Calculated properties

formula & space group & method & result \\
\hline
Sr$_{2}$ZnAsN & P2$_{1}$/m & r²SCAN+rVV10 & D$_{calc}$ 4.90 g/cc; energy relative to competing phases -60 meV atom⁻¹; E$_{coh}$ 3.70 eV atom⁻¹ \\
Ta7Ru6B8 & P6/m & r2SCAN meta-GGA & modulus of elasticity in shear 168 GPa; Young modulus 427 GPa \\